Calculations on the reaction Cl(g) → Cl(surface) on Cl-adsorbed Ru(0001) (θ = 7.9 Cl/nm², initially adsorbate-free surface) (0.76 nm² surface cell) with RPBE//r2SCAN+rVV10 (remark: r2SCAN+rVV10 missed its lab check) yield a mean reaction energy (from zero up to this coverage) of -2.96 eV.

With RPBE//r2SCAN+rVV10, we obtain for the reaction HCl(g) → HCl(surface, split or whole) on HCl/Ge(100) at a coverage of 3.1 HCl per nm², starting from the clean p(2×2) buckled-dimer surface (1.28 nm² surface cell) (remark: r2SCAN+rVV10 missed its lab check on metals) a mean reaction energy (from zero up to this coverage) of -1.30 eV and a mean reaction energy (from 1.6 per nm² up to this coverage) of -1.30 eV.

Calculations on the reaction H(surface) + 1/2 Cl2(g) → Cl(surface) + 1/2 H2(g) on Si0.5Ge0.5(100)(2×1) with one H per dimer atom, after H-to-Cl exchange of 6.5 H/nm² (1.23 nm² surface cell) with RPBE//r2SCAN+rVV10 (remark: r2SCAN+rVV10 missed its lab check on metals; one random arrangement of the alloy) yield a mean reaction energy (from zero up to this coverage) of -1.41 eV.

With r2SCAN+rVV10, we obtain for the reaction 1/2 Cl2(g) → Cl(surface) on MoS2 monolayer with an Cl adatom density of 11.5 nm⁻² (1.40 nm² surface cell) (remark: not checked against measurements; a rebuilt layer, which a real surface needn't reach) a mean reaction energy (from zero up to this coverage) of -0.04 eV and a mean reaction energy (from 8.6 per nm² up to this coverage) of -0.22 eV.

Calculations on the reaction OH(surface) + HF(g) → F(surface) + H2O(g) on β-Si3N4(0001) with 6.0 OH and 6.0 NH per nm², after replacing 6.0 OH per nm² by F (1.50 nm² cell) with HSE06//r2SCAN+rVV10 (remark: not checked against measurements; the starting surface has a lower form) yield a mean reaction energy (from zero up to this coverage) of -0.41 eV and a mean reaction energy (from 4.0 per nm² up to this coverage) of -0.39 eV.

Calculations on the reaction HF(g) → HF(surface, split or whole) on SiO2(101) (α-cristobalite, 4.9 single silanols per nm² as prepared) after adsorption of HF to a coverage of 1.2 per nm² (1.63 nm² surface cell) with r2SCAN+rVV10 (remark: not checked against measurements) yield a mean reaction energy (from zero up to this coverage) of -1.06 eV and a mean reaction energy (from 0.6 per nm² up to this coverage) of -1.07 eV.

Calculations on the reaction OH(surface) + 1/2 F2(g) → F(surface) + 1/2 O2(g) + 1/2 H2(g) on OH-terminated amorphous HfO2 (6.7 nm⁻² initially) after OH-to-F exchange of 3.3 nm⁻² (1.20 nm² surface cell) with HSE06//r2SCAN+rVV10 (remark: not checked against measurements; a rebuilt layer, which a real surface needn't reach; one patch of a glass that a learned potential made) yield a mean reaction energy (from zero up to this coverage) of -0.87 eV.

Calculations on the reaction 1/2 I2(g) → I(surface) on I-adsorbed Cu(100) (θ = 11.8 I/nm², initially adsorbate-free surface) (1.01 nm² surface cell) with rev-vdW-DF2//r2SCAN+rVV10 (remark: r2SCAN+rVV10 missed its lab check; a rebuilt layer, which a real surface needn't reach) yield a mean reaction energy (from zero up to this coverage) of -1.07 eV and a mean reaction energy (from 7.9 per nm² up to this coverage) of -0.32 eV.

With r2SCAN+rVV10, we obtain for the reaction HCl(g) → HCl(surface, split or whole) on (010)-oriented β-Ga2O3 with a hydroxylated surface (5.8 bridging and 5.8 terminal OH per nm²), treated with HCl to an adsorbed density of 0.7 nm⁻² (1.37 nm² surface cell) (remark: not checked against measurements) a mean reaction energy (from zero up to this coverage) of -1.64 eV.

With r2SCAN+rVV10, we obtain for the reaction N(g) → N(surface) on N-adsorbed Mo(100) (θ = 2.5 N/nm², initially adsorbate-free surface) (0.79 nm² surface cell) (remark: this method missed its lab check; r2SCAN+rVV10's magnetism here may be an artefact) a mean reaction energy (from zero up to this coverage) of -7.44 eV.

With RPBE//r2SCAN+rVV10, we obtain for the reaction HCl(g) → HCl(surface, split or whole) on rearranged form of amorphous InGaZnO4 with OH, after adsorbing 3.4 HCl per nm² (1.16 nm² cell) (remark: not checked against measurements; a rebuilt layer, which a real surface needn't reach; one patch of a glass that a learned potential made) a mean reaction energy (from zero up to this coverage) of -0.92 eV and a mean reaction energy (from 1.7 per nm² up to this coverage) of -0.61 eV.

Calculations on the reaction Cl(surface) + HF(g) → F(surface) + HCl(g) on F-exchanged Si(111):Cl (one Cl per top Si atom) with 7.8 Cl per nm² converted to F (1.15 nm² surface cell) with HSE06//r2SCAN+rVV10 (remark: r2SCAN+rVV10 missed its lab check on metals) yield a mean reaction energy (from zero up to this coverage) of -0.20 eV and a mean reaction energy (from 5.2 per nm² up to this coverage) of -0.17 eV.